Calculated properties

At the DFT (r2SCAN) level, monoclinic Y3FeGe3 [C2/m] shows a magnetization M of 0.00 Bohr magnetons per atom. At the DFT (r2SCAN) level, CaCu2In [Fm-3m] shows a magnetization M of 0.00 Bohr magnetons per atom.